Ca2PbMgTe4 in P2/m by r²SCAN+rVV10 => effective electron mass at 3° to the a direction 0.24 m_0, electron effective mass along b 0.40 m_0, electron mass 3° off the ab-plane normal 0.61 m_0
V5W4Zn in P4/mmm by r2SCAN => ρ × λ (worst axis) 38.3 ×10⁻¹⁶ Ω m²
BaHf2N3 in Immm, #71 by r2SCAN => elastic shear modulus 85.3 GPa, Young's modulus 218 GPa, Poisson coefficient 0.28, mass density 9.65 g/cm3, bulk modulus B 161 GPa, universal anisotropy index (5G_V/G_R + K_V/K_R − 6) 0.67
Rb5AtCl4 in C2/m by r²SCAN shifted to the HSE06 gap+SOC => E_onset (direct absorption, α = 1/μm) 4.09 eV, calculated absorption onset energy minus bandgap 0.28 eV, E_onset (direct absorption, α = 10/μm) 5.47 eV, direct-transition absorption coefficient α(589 nm) 0.00 per μm, ideal PCE at 0.5 μm absorber thickness (direct transitions only) 0.1 %
C4H7BF2N2O2 in P21/c, #14 by r²SCAN+rVV10 => mean Bader atomic volume of carbon 8.3 Å^3, mean Bader atomic volume of hydrogen 5.9 Å^3, mean Bader atomic volume of boron 1.1 Å^3, mean Bader atomic volume of oxygen 13.6 Å^3, mean Bader atomic volume of nitrogen 12.7 Å^3, mean Bader atomic volume of fluorine 15.8 Å^3
HfPd6Zn in P4/mmm by r2SCAN => Bader partial charge averaged over Hf sites 1.86 e, Bader partial charge averaged over Pd sites -0.40 e, Bader partial charge averaged over Zn sites 0.54 e
Na2HAsO4 in P21, #4 by r2SCAN => principal component of the electric field gradient at the hydrogen site 1.89 ×10²¹ V/m², EFG asymmetry parameter η at the H site 0.22, magnitude of the H quadrupole coupling constant 0.131 MHz, highest NQR transition frequency for H 0.105 MHz, principal component of the electric field gradient at the arsenic site 11.3 ×10²¹ V/m², EFG asymmetry parameter η at the As site 0.48
Ba3Mg2Au4In2 in P-3m1 by r2SCAN => Ba 5p electron count per atom (filled states) 6.0, occupied Ba 5p band center relative to the Fermi level -13.93 eV, Au 5d electron count per atom (filled states) 9.8, occupied Au 5d band center relative to the Fermi level -4.69 eV, In 5s electron count per atom (filled states) 1.6, occupied In 5s band center relative to the Fermi level -5.44 eV
Li4Ce3PaSe8 in R-3m by r2SCAN => spontaneous magnetization 0.14 T, P(E_F) 97 %
SrSbF7 in P-1, #2 by r2SCAN => Sb 5s electron count per atom (filled states) 0.6, DOS-weighted average of E − E_VBM over occupied Sb 5s states -7.90 eV, Sb 5p electron count per atom (filled states) 0.8, DOS-weighted average of E − E_VBM over occupied Sb 5p states -4.80 eV, F 2p electron count per atom (filled states) 5.6, DOS-weighted average of E − E_VBM over occupied F 2p states -2.39 eV
AgAuHF6 in P1 by HSE06 => largest absolute integrated magnetization in any Ag atomic sphere 0.62 μB, largest absolute integrated magnetization in any F atomic sphere 0.11 μB
K3PbIn3Br8 in R-3m, #166 by r²SCAN+rVV10 => mean atomic volume 37.4 Å³ per atom
antimony pentachloride in P63/mmc, #194 by r²SCAN+rVV10 => conduction-band effective mass 0.46 m_0
VCr4Ir5 in P4/mmm, #123 by r2SCAN => volume dependence of the magnetic moment, ∂ln m/∂ln V 1.89, bulk modulus B 230 GPa
K5AuO2I2 in Pbam, #55 by r²SCAN+rVV10 => K 3p electron count per atom (filled states) 6.0, DOS-weighted average of E − E_VBM over occupied K 3p states -13.89 eV, Au 5d electron count per atom (filled states) 9.4, DOS-weighted average of E − E_VBM over occupied Au 5d states -3.15 eV, O 2p electron count per atom (filled states) 5.2, DOS-weighted average of E − E_VBM over occupied O 2p states -1.60 eV
La2NiIr4As3 in P-4m2, #115 by r2SCAN => electronic density of states N(E_F) with SO coupling 0.34 per eV per atom